Simulation summary

[r2SCAN+rVV10] Sr2PbGe2 in Cmmm: formation energy = -0.7 eV/atom
[r2SCAN] TiV2Ge2 in P4/mbm, no. 127: calculated band gap = 0.0 eV
[r2SCAN] FrTe in Pbam, no. 55, Se-for-Te substitution, site fraction 1/16: calculated widest gap near the Fermi level = 1.250 eV, calculated gap between filled and empty levels = 1.250 eV
[N12] TaGa2Al, (100)-cut slab, ~11 Å thick ({110} of the parent tetragonal lattice), outermost Al replaced by Sn: work function = 4.2 eV